Simulation summary

Formula; Symmetry; Case; Method; Direction-averaged surface stress (tensile positive) [N/m]
CaFe2Si2; I4/mmm; (001) surface, ending in half a plane of Ca over Si; r²SCAN; 0.8
Al4AuGe2Sr(10-11) surface; R-3m, rhombohedral; outermost layer a half-occupied layer of Sr, subsurface Al; r²SCAN; 0.6
ordered Zr0.5Ti0.5N(0001) surface; R-3m, rhombohedral; outermost layer a half-occupied layer of Ti, subsurface N; r²SCAN; -2.2
Hf2S (dihafnium sulfide); P-3m1, trigonal; (10-10) face, outermost layer a half-occupied layer of S, subsurface Hf; r²SCAN; 2.5
Al2Si2Sr3(011) surface; Immm, orthorhombic; outermost layer a half-occupied layer of Sr, subsurface Sr and Si; r²SCAN; 0.4
Hg3S4Tl2(001) surface; C2/c, monoclinic; outermost layer Tl, subsurface S; r2SCAN+rVV10; 0.2
SrYScTe4; P2/m; (100) surface, ending in half a plane of Sc over Te; r2SCAN+rVV10; -0.5
Th2Ag; I4/mcm; (110) surface, ending in half a plane of Ag over Th; r²SCAN; 1.8
AlRu2Sc(001) surface; P4/mmm, tetragonal; outermost layer a half-occupied layer of Ru, subsurface ScAl; r²SCAN; -1.4
BaMg2Si2; I4/mmm; (103) surface, ending in Mg over Si; r²SCAN; 1.0
ScGe2 (scandium digermanide); Cmcm, orthorhombic; (001) face, outermost layer ScGe2, subsurface ScGe2; r²SCAN; 1.8
α-CoSn3(110) surface; -; outermost layer a half-occupied layer of Sn, subsurface a half-occupied layer of Sn and Sn; r²SCAN; 0.3
B4IrRu4Y2(010) surface; Fmmm, orthorhombic; outermost layer a half-occupied layer of Y2Ir, subsurface 2 B; r²SCAN; 0.5
Ba2GeTe2Se2; P21/m; (10-4) surface, ending in Ba0.5Te0.5 (out of Ba2GeTe2Se2) over half a plane of Ba2GeTe2Se2, Ba1.5GeTe1.5Se2 (out of Ba2GeTe2Se2) and Ba2GeTe2Se2; r2SCAN+rVV10; 0.2
AlFeMnTa(110) surface; F-43m, cubic; outermost layer AlFeMnTa, subsurface AlFeMnTa; r²SCAN; 2.2
Al3Cu2(11-20) surface; P-3m1, trigonal; outermost layer Al3Cu2, subsurface Al3Cu2; r²SCAN; 3.4
BaBi2S4; Cmcm; (130) surface, ending in BaS over 2 S; r2SCAN+rVV10; 0.1
Sc2Nb3Ge4; Pnma; (001) surface, ending in Nb over 2 Ge; r²SCAN; 1.2
AlCu(110) surface; P2_1/m, monoclinic; outermost layer Al, subsurface Al and 2 Cu; r²SCAN; -0.3
Ca2AlMoO6; P21/c; (10-1) surface, ending in 2 O over O; r2SCAN+U; 1.4
BaGe2 (barium digermanide); Pnma, orthorhombic; (001) face, outermost layer Ba, subsurface 2 Ge; r²SCAN; 0.3
BaGeSe4Zn(110) surface; Ama2, orthorhombic; outermost layer 2 Se, subsurface BaZnGe; r2SCAN+rVV10; 0.5
D023 hafnium trialuminide(114) surface; -; outermost layer HfAl3, subsurface HfAl3; r²SCAN; 2.2
Se3Sn2Sr(001) surface; Immm, orthorhombic; outermost layer a half-occupied layer of SrSe, subsurface SnSe; r2SCAN+rVV10; 0.6
MAX-phase Cr2GaN(10-10) surface; -; outermost layer Ga, subsurface 2 Cr; r²SCAN; 2.0
C18H20N4NiO6(1-10) surface; P-1, triclinic; outermost layer H (out of H2O), subsurface H, a half-occupied layer of C, C, H (out of CH), C, H, C (out of CH), H, a half-occupied layer of C, CO, H, HO (out of H2O) and N; r2SCAN+rVV10; 0.1
AlFe2Mo(111) surface; Fm-3m, cubic; outermost layer a half-occupied layer of Al, subsurface Fe; r²SCAN; 1.5
Te5Ti(041) surface; Cmcm, orthorhombic; outermost layer Te, subsurface Te, a half-occupied layer of Ti, Te, 2 Te, Te and 2 Te; r2SCAN+rVV10; 0.4
CuInMnTe3(010) surface; Cm, monoclinic; outermost layer CuInMnTe3, subsurface CuInMnTe3; r2SCAN+rVV10; 0.4
Ca3Zn(100) surface; Cmcm, orthorhombic; outermost layer Ca3Zn, subsurface Ca3Zn; r²SCAN; 0.6
AlCu3(101) surface; I4/mmm, tetragonal; outermost layer a half-occupied layer of Cu, subsurface Cu and Al; r²SCAN; 0.5
orthorhombic Pt3Si(100) surface; -; outermost layer 2 Pt, subsurface Si, 2 Pt and Si; r²SCAN; 0.3